Computed values

TASK gives Pb5HgSeTe5 (space group P3m1) (remark: doubtful) an electron band mass of 0.21 m_e.
r2SCAN+rVV10 predicts that C14H24Ge2 (space group C2/m, No. 12) (remark: doubtful) has an electron band mass of 2.22 m_e.
v2-sregTM gives massicot (lead(II) oxide) (at 4 GPa) an electron band mass of 0.27 m_e.
r2SCAN+D3(BJ) predicts that C10H24P2O4 (space group C2/m, No. 12) has an electron band mass of 1.94 m_e.